r²SCAN+U run on SrNiF6 (space group #148), along: 1 0 0 finished: ideal strength in tension = 3.6 GPa, tensile strain at maximum stress = 10 %